Simulation summary

At the HSE03 level, a freestanding sheet of CdTiBrCl5 (remark: doubtful: it includes the strain energy of another functional's geometry) shows an alloy formation energy referenced to the corresponding CdTiCl6 and CdTiBr6 sheets of -0.766 meV atom⁻¹.
According to GGA-PBEsol, a freestanding sheet of CdTiBr5Cl (remark: doubtful: the cell and its end members may not have kept one structure) has an alloy formation energy referenced to the corresponding CdTiCl6 and CdTiBr6 sheets of -0.960 meV atom⁻¹.